DFT results

According to BEEF-vdW, Pt-site Ga in Ti₂RhPtCu₂Al₂ (space group P4̄m2) (sublattice concentration 1/4) has a density of states N(E) averaged over approximately EF ± 0.4 eV of 0.520 states/eV per atom.
According to r2SCAN, a (110) film of NbPt4Pd2 (about 11 Å thick (on the ordered crystal's own axes)) has a density of states N(E) averaged over approximately EF ± 0.2 eV of 0.658 states/eV per atom.